Calculated properties

compound  symmetry  case  method  remark  result
B1-MgO/B1-ZnO (001) superlattice  -  alternating 3 and 1 cation planes, zero stress  HSE06 on r²SCAN+rVV10 geometries  not checked against measurements  energy ΔE relative to a phase-separated mixture of 0.75 MgO (B1) and 0.25 ZnO (B4) 64.0 meV per formula unit
ZnGaInO₄  -  O primary knock-on atom (PKA), layered structure with Ga/Zn ordering, lattice parameters b < a < c, bonded to 1 Ga and 3 In, 182-atom cell, 0 K, knock-on direction [-1 0.49 -0.37], 60° away from the nearest bond direction, path passing 0.8 Å from the Zn atom 3.7 Å ahead, one trajectory after a 20.6 eV recoil  RPBE on r²SCAN geometries  not checked against measurements; may be off, as a trajectory didn't conserve energy well; may depend on the k-points and the cell's size  trajectory maximum of E_pot − E_pot(perfect crystal) 16.40 eV
isolated Pt adatom on the bare RuAl(110) surface  -  -  r²SCAN+rVV10  this method missed its lab check on metal adatoms; the program warned about an electronic state; the slab's magnetism may be an artefact  energy of adsorption from the free atom (negative for stable adsorption) -5.842 eV
initially bare α-MoO3(010), after adsorbing 0.8 HCl per nm²  -  reaction HCl(g) → HCl(surface, split or whole), 1.29 nm² cell  r²SCAN+rVV10  not checked against measurements; the slab may be too thin  mean energy of reaction for building up this coverage from zero -0.19 eV
monoclinic HfO₂  P2₁/c, No. 14  aluminum on the hafnium site next to niobium on the hafnium site (Al(Hf)–Nb(Hf)), charge -1, spin 1/2, about C1 symmetry, nucleus: Al with 6 O at 1.85 to 2.11 Å, part of the defect, 3.77 Å from the atom with the most spin  DD-PBE0 on HSE06 geometries  -  quadrupole coupling constant CQ(²⁷Al) -3.04 MHz; atomic spin population (Voronoi partitioning) 0.001 electrons
amorphous indium zinc oxide with an atomic In:Zn ratio of 5:1  -  O atom (bonded to 4 In at 2.14 to 2.22 Å) (the lower in coupling of 2 such), non-defective cell, melt-quench realization 3  r²SCAN  such values missed their lab check; a learned potential made the glass  electric quadrupole coupling constant C_Q of the O-17 nucleus -1.87 MHz; asymmetry parameter η of the electric field gradient tensor 0.83
a-TiSi₂O₆  -  one Ar atom, at one cell's bottleneck, in a ring of 2 Ti, 4 Si and 6 O atoms, centred 2.19 Å from the nearest atom of the undisturbed glass, closest contact Ar to O 2.67 Å  PBE0-D3(BJ) on r²SCAN+rVV10 geometries  not checked against measurements; a learned potential made the glass; bonds of the glass change  activation energy for permeation, from the gas phase to the top of the easiest path through the glass 1.41 eV; Ea for diffusion (highest transition state on the easiest route through the glass vs. the most stable site) 1.64 eV
hafnon (HfSiO₄)  -  antisite silicon on the hafnium sublattice next to an oxygen-site vacancy (Si(Hf)–V(O)), charge -1, spin 1/2, about C1 symmetry, nucleus: O with 1 Si at 1.61 Å and 1 Hf at 2.02 Å, 2.54 Å from the atom with the most spin  DD-PBE0 on HSE06 geometries  -  ¹⁷O isotropic hyperfine coupling constant -22.4 MHz; axial component of the ¹⁷O hyperfine tensor, (A∥ − A_iso)/2 -5.40 MHz; quadrupolar coupling constant χ of oxygen-17 -3.35 MHz; atomic spin population (Voronoi partitioning) 0.040 electrons
a-GeS₂  -  reaction Ge-S + H2S → Ge-SH + H-S of one molecule with one Ge-S bond, bond with min. ETS among those tested  PBE0-D3(BJ) on r²SCAN+rVV10 geometries  barely checked against measurements; a learned potential made the glass; probably about 0.2 eV too low, to judge by coupled cluster on molecules; the attacked bond doesn't fully break  activation energy Ea from the lowest-energy pre-reaction state at the bond 0.87 eV
(111) face of TiN with NH filling all positions of the missing next nitrogen layer  -  C atom (bonded to 2 H, C and Al; one of 3 alike) of intact adsorbed AlEt3, 1.08 nm⁻² coverage  r²SCAN ΔSCF on r²SCAN+rVV10 geometries  not checked against measurements; an idealized termination  initial-state part of the C 1s shift (relative to C bonded to 2 H, C and Al in gaseous AlEt3, after adding the adsorbate-free surface's work function) -1.70 eV
V_Si near the SiO₂/Si(001) interface, model 3  -  on the Si side, 0.5 Å from interface 1, site with 4 Si nearest neighbors, Fermi level at the Si valence band maximum, Si reservoir  HSE  one site in one model; includes a wider rearrangement of the stack; its rebonding leaves an atom further out short of a bond; not checked against measurements  defect formation energy in charge state -2 4.30 eV
W₂C  P3̄1m, No. 162  vanadium diffusing by the vacancy mechanism, W-site substitutional–vacancy pair, vacancy also on the W site  PBEsol on r²SCAN geometries  not checked against measurements  vacancy–solute binding energy, positive for attraction -0.02 eV
amorphous In-Ga-Zn oxide (In:Ga:Zn = 1:4:1)  -  O atom (bonded to 1 In and 2 Ga at 1.85 to 2.13 Å), defect-free, quenched sample 4  r²SCAN  such values missed their lab check; a learned potential made the glass  electric quadrupole coupling constant C_Q of the O-17 nucleus 5.50 MHz; asymmetry parameter η of the electric field gradient tensor 0.55
MoCl₅ adsorbed on Mo(110) already carrying 5.3 CO adsorbates per square nanometre  -  in-plane cell area 1.12 nm²  rev-vdW-DF2  an adsorbed state may be short-lived; it may split as it lands  sum of net atomic Bader charges over the adsorbate -1.64 e; adsorbate-induced work function change 0.43 eV; harmonic ν_max of the adsorbate 352 cm-1
α-AlF₃(112̄0)  -  reaction Al* + 3 F* + 2 HCOOH(g) → Al vacancy + AlF(HCOO)2(g) + 2 HF(g) at a top Al atom (originally bonded to 5 F), surface area of 1.39 nm² per cell  ωB97M-V//r²SCAN+rVV10  r2SCAN+rVV10 missed its lab check on which materials etch  energy change of the overall reaction per etched atom 3.84 eV
Ge(100)-(2×1), with one OH and one H on each dimer, and every OH on the same side of the row  -  Si atom (in C4H13N2Si; bonded to H and 2 N, and to O of the surface) of the adsorbed product of the step O-H* + SiH(NMe2)3 → O-SiH(NMe2)2* + HNMe2, coverage 0.78 per nm²  PBEsol ΔSCF on r²SCAN+rVV10 geometries  not checked against measurements; the product may have lower forms  Si 2p3/2 core-level binding energy shift relative to Si bonded to H and 3 N in SiH(NMe2)3 vapor -0.47 eV
wurtzite AlN  -  zinc on the aluminum site next to a nitrogen-site vacancy (Zn(Al)–V(N)), charge +1, spin 1/2, about Cs symmetry, nucleus: Zn with 3 N at 1.95 to 1.97 Å, part of the defect, 3.38 Å from the atom with the most spin  HSE  the isotropic part lacks core polarization  ⁶⁷Zn A-tensor principal value closest to zero -4.10 MHz; middle ⁶⁷Zn A-tensor principal value (ordered by magnitude) -4.87 MHz; zinc-67 hyperfine interaction along the principal axis of strongest coupling 10.1 MHz
the transition state of the gas-phase protolysis SiF4 + PH3 → PH2SiF3 + HF  -  singlet path  ωB97X-D3(BJ)  -  r(Si–F) for the bond being broken 1.96 angstrom; Si–F Mayer BO (bond being broken) 0.56; r(H–P) for the bond being broken 1.59 angstrom; H–P Mayer BO (bond being broken) 0.62; r(Si–P) for the bond being formed 2.29 angstrom; MBO of the forming Si–P bond 0.88
H₂ on Si-terminated tetragonal MoSi₂(112) with 8.1 preadsorbed Cl atoms per nm²  -  in-plane cell area 1.24 nm²  optB88-vdW//rev-vdW-DF2  the same calculation in rev-vdW-DF2 missed its lab check on clean surfaces; the surface itself rearranges; the layer rearranges into a lower form than its reference; may include a further rebuilding of the surface  energy of adsorption (negative = exothermic) -0.09 eV; adsorption energy relative to that on the clean surface (positive = destabilized) -0.01 eV
O_i point defect near the interface of a-HfO₂ on a-InGaZn₄O₇  -  d = 2.4 Å into a-HfO₂ (interface 1), coordination 3 Hf + 1 O for charge +2 and 4 Hf for charge -2, Fermi level at the a-InGaZn₄O₇ valence-band maximum, μ from O₂ molecules  r²SCAN  one site in one model; includes a wider rearrangement of the stack; the defect moves or rebonds away from this site; not converged with the cell's size; not checked against measurements  defect formation energy in charge state -1 2.26 eV; defect formation energy in charge state -2 2.81 eV
Zr  P6₃/mmc, No. 194  under uniaxial tension along [21̄1̄0], all other stress components relaxed  r²SCAN  -  true stress at 6.2% tensile strain 3.91 GPa; true stress at 7.5% tensile strain 3.49 GPa
amorphous Ga-Zn oxide (Ga:Zn = 1:1)  -  H atom (of a hydroxyl; nearest O at 0.993 and 1.69 Å; its O has Zn at 1.91 Å (which has 4 O), Zn at 1.99 Å (4 O), Ga at 2.35 Å (5 O)) at interstitial H (charge +1; as a hydroxyl; nearest metals Zn at 2.2 Å, Zn at 2.5 Å, Ga at 2.7 Å, Zn at 2.7 Å and Ga at 2.8 Å)  HSE06 on r²SCAN geometries  such values missed their lab check, which had only other elements; a learned potential made the glass; includes a lasting rearrangement of the glass  ²H quadrupole coupling constant C_Q 0.210 MHz; asymmetry parameter η of the electric field gradient tensor 0.07
4H-SiC  -  antisite silicon on the carbon sublattice next to interstitial carbon (Si(C)–Cᵢ), 4H polytype, charge +1, spin 1/2, on the quasi-cubic site of C, about Cs symmetry, nucleus: C with 4 Si at 1.82 to 1.87 Å, 2.7 Å from the atom with the most spin, mean of 2 alike  DD-PBE0 on HSE06 geometries  this charge is never the stable one  A_iso(¹³C) 13.1 MHz; anisotropic ¹³C HFC A_aniso (A∥ = A_iso + 2A_aniso) 1.89 MHz; atomic spin population (Voronoi partitioning) 0.017 electrons
reaction HI* → H* + I* on Ru(0001) precovered with 1.9 chd per nm²  -  1.59 nm² cell, chd: 1,3-cyclohexadiene  rev-vdW-DF2  the saddle is mainly another motion than the bond's breaking  length of the breaking I-H bond in the transition state 1.76 angstrom; rigid-slab imaginary frequency at the first-order saddle point, given as a positive number 272 cm-1; net charge on the adsorbate at the saddle point (Bader partitioning) 0.01 e; change in forward activation energy on including zero-point energy -0.02 eV